Simulation summary

Compound	Space group	Method	Average distance from the Mo site to its 7 nearest neighbors [Å]
HfMoTi2Si4	Pm	r²SCAN	2.649